At the r2SCAN meta-GGA level, Cs₂O₁₂PtU₃ (space group No. 166) shows a formation energy per atom of -2.69 eV/atom. At the r2SCAN meta-GGA level, CoNbRu (space group No. 12) shows a DOS at EF of 0.69 per eV per atom.